Calculated properties

amorphous In-Ga-Zn oxide (In:Ga:Zn = 10:1:1), In atom (neighbours O at 2.06, 2.12, 2.13, 2.19 and 2.24 Å; nearest metal In at 3.23 Å; 2.27 Å from the defect) at an O vacancy (charge +2; the missing O was bonded to 3 In and 1 Zn; nearest metals Zn at 2.3 Å, In at 2.3 Å, In at 2.4 Å, In at 2.7 Å and Zn at 3.1 Å) / LAK ΔSCF on r2SCAN geometries (remark: not checked against measurements; a learned potential made the glass; without the cell's charged background, about 0.2 eV higher per unit of positive charge) / In 3d XPS binding energy shift vs. the mean over In atoms in the defect-free film 0.49 eV
amorphous 5:1:3 indium-gallium-zinc oxide, In atom (with a share of the trapped electrons; neighbours O at 2.10, 2.17, 2.18, 2.41 and 2.41 Å; nearest metal In at 3.04 Å; 2.58 Å from the defect) at an O vacancy holding one H (charge -1; as H on metal; the missing O was bonded to 3 In and 1 Zn; nearest metals In at 1.7 Å, Zn at 2.1 Å, In at 2.5 Å, In at 2.6 Å and In at 3.4 Å) / HSE06 ΔSCF on r2SCAN geometries (remark: not checked against measurements; a learned potential made the glass; it may ionize in a larger cell; metals trap two of the electrons, and in HSE06 such forms are almost never as stable as charge +1; without the cell's charged background, about 0.2 eV higher per unit of positive charge) / In 3d XPS binding energy shift vs. the mean over In atoms in the defect-free film -0.72 eV
low-density a-InGaZnO4 (ρ = 5.24 g/cm³), In atom (with a share of the trapped electrons; neighbours O at 2.12, 2.14 and 2.34 Å; nearest metal Zn at 2.82 Å; 1.46 Å from the defect) at an O vacancy (charge 0; the missing O was bonded to 2 In and 2 Zn; nearest metals In at 1.5 Å, Zn at 2.3 Å, In at 2.3 Å, Zn at 3.3 Å and Ga at 3.4 Å) / LAK ΔSCF on r2SCAN geometries (remark: not checked against measurements; a learned potential made the glass) / In 3d XPS binding energy shift vs. the mean over In atoms in the defect-free film 0.09 eV
amorphous 2:1:1 indium-gallium-zinc oxide, In atom (with a share of the trapped electrons; neighbours O at 2.07, 2.11 and 2.20 Å; nearest metal Zn at 2.63 Å; 4.41 Å from the defect) at interstitial H (charge -1; as a hydroxyl; nearest metals In at 2.5 Å, Zn at 2.6 Å, Ga at 2.6 Å, In at 2.6 Å and In at 3.0 Å) / HSE06 ΔSCF on r2SCAN geometries (remark: not checked against measurements; a learned potential made the glass; it may ionize in a larger cell; metals trap two of the electrons, and in HSE06 such forms are almost never as stable as charge +1; includes a lasting rearrangement of the glass; without the cell's charged background, about 0.2 eV higher per unit of positive charge) / In 3d XPS binding energy shift vs. the mean over In atoms in the defect-free film -0.97 eV
amorphous HfO2 on amorphous InGa3Zn2O8, In atom (bonded to 3 O at 2.04 to 2.13 Å and 1 N at 2.31 Å; bonded to the added N; 5.9 Å into the amorphous InGa3Zn2O8 from the interface) at an O vacancy with added N (charge +1; 6.7 Å into the amorphous InGa3Zn2O8 from the interface) in a stack / r2SCAN ΔSCF on HSE06 geometries (remark: atoms' shifts narrowly missed their lab check; one small model of the interface; includes a wider rearrangement of the stack) / core-level shift (CLS) of In 3d from its mean binding energy inside the pristine (defect-free) amorphous InGa3Zn2O8 0.28 eV
amorphous oxide of In and Ga in the atomic ratio 3:1, In atom (neighbours O at 2.08, 2.18, 2.18 and 2.19 Å; H at 1.92 Å; nearest metal In at 3.09 Å; 1.92 Å from the defect) at an O vacancy holding one H (charge +1; as H on metal; the missing O was bonded to 3 In and 1 Ga; nearest metals In at 2.1 Å, In at 2.4 Å, In at 2.5 Å, Ga at 3.2 Å and Ga at 3.4 Å) / LAK ΔSCF on r2SCAN geometries (remark: not checked against measurements; a learned potential made the glass; includes a lasting rearrangement of the glass; without the cell's charged background, about 0.2 eV higher per unit of positive charge) / In 3d XPS binding energy shift vs. the mean over In atoms in the defect-free film 0.26 eV
amorphous oxide of In and Zn in the atomic ratio 1:2, In atom (neighbours O at 2.05, 2.11, 2.15, 2.17 and 2.21 Å; nearest metal Zn at 2.99 Å; 2.37 Å from the defect) at an O vacancy (charge +2; the missing O was bonded to 3 In and 2 Zn; nearest metals Zn at 2.2 Å, In at 2.4 Å, In at 2.4 Å, Zn at 2.4 Å and In at 2.6 Å) / HSE06 ΔSCF on r2SCAN geometries (remark: not checked against measurements; a learned potential made the glass; without the cell's charged background, about 0.2 eV higher per unit of positive charge) / In 3d XPS binding energy shift vs. the mean over In atoms in the defect-free film 0.23 eV
amorphous oxide of In and Ga in the atomic ratio 1:1, In atom (with a share of the trapped electrons; neighbours O at 2.11, 2.20, 2.27 and 2.41 Å; nearest metal In at 2.93 Å; 3.32 Å from the defect) at interstitial H (charge -1; as a hydroxyl; nearest metals Ga at 2.5 Å, In at 2.6 Å, Ga at 2.8 Å, In at 3.2 Å and In at 3.3 Å) / HSE06 ΔSCF on r2SCAN geometries (remark: not checked against measurements; a learned potential made the glass; metals trap two of the electrons, and in HSE06 such forms are almost never as stable as charge +1; without the cell's charged background, about 0.2 eV higher per unit of positive charge) / In 3d XPS binding energy shift vs. the mean over In atoms in the defect-free film -0.33 eV
amorphous oxide of In and Zn in the atomic ratio 1:3, In atom (with a share of the trapped electrons; neighbours O at 2.13, 2.24 and 2.26 Å; nearest metal Zn at 2.66 Å; 2.48 Å from the defect) at interstitial H (charge -1; as a hydroxyl; nearest metals Zn at 2.4 Å, Zn at 2.4 Å, In at 2.5 Å, In at 2.6 Å and Zn at 3.4 Å) / HSE06 ΔSCF on r2SCAN geometries (remark: not checked against measurements; a learned potential made the glass; it may ionize in a larger cell; metals trap two of the electrons, and in HSE06 such forms are almost never as stable as charge +1; without the cell's charged background, about 0.2 eV higher per unit of positive charge) / In 3d XPS binding energy shift vs. the mean over In atoms in the defect-free film -0.71 eV
amorphous 5:1:6 indium-gallium-zinc oxide, metal with a share of the trapped electrons at an O vacancy (charge 0) / r2SCAN ΔSCF (remark: not checked against measurements; a learned potential made the glass; some sites may ionize in a larger cell; some sites include a lasting rearrangement of the glass) / highest indium 3d binding-energy shift among the 15 sites occupied by indium, with that element's mean in the defect-free film taken as zero 0.16 eV / 1σ spread of the In 3d core-level binding-energy shift over 15 sites where that atom is In 0.26 eV / In 3d BE shift vs. the defect-free film's In mean (average of the 8 sites with 3 O as bonded neighbors) -0.27 eV / In 3d BE shift vs. the defect-free film's In mean (average of the 6 sites with 4 O as bonded neighbors) -0.33 eV
non-crystalline In2O3, In atom (with a share of the trapped electrons; neighbours O at 2.05, 2.10, 2.24 and 2.38 Å; nearest metal In at 2.89 Å; 2.71 Å from the defect) at interstitial H (charge -1; as a hydroxyl; nearest metals In at 2.7 Å, In at 2.7 Å, In at 2.8 Å, In at 3.0 Å and In at 3.1 Å) / HSE06 ΔSCF on r2SCAN geometries (remark: not checked against measurements; a learned potential made the glass; it may ionize in a larger cell; metals trap two of the electrons, and in HSE06 such forms are almost never as stable as charge +1; without the cell's charged background, about 0.2 eV higher per unit of positive charge) / In 3d XPS binding energy shift vs. the mean over In atoms in the defect-free film -0.35 eV
amorphous 2:1:2 indium-gallium-zinc oxide, In atom (neighbours O at 2.08, 2.12, 2.14, 2.21 and 2.28 Å; nearest metal Zn at 3.05 Å; 3.85 Å from the defect) at interstitial H (charge +1; as a hydroxyl; nearest metals Ga at 2.3 Å, Zn at 2.4 Å, Ga at 2.5 Å, Ga at 2.9 Å and In at 3.3 Å) / HSE06 ΔSCF on r2SCAN geometries (remark: not checked against measurements; a learned potential made the glass; includes a lasting rearrangement of the glass; without the cell's charged background, about 0.2 eV higher per unit of positive charge) / In 3d XPS binding energy shift vs. the mean over In atoms in the defect-free film 0.25 eV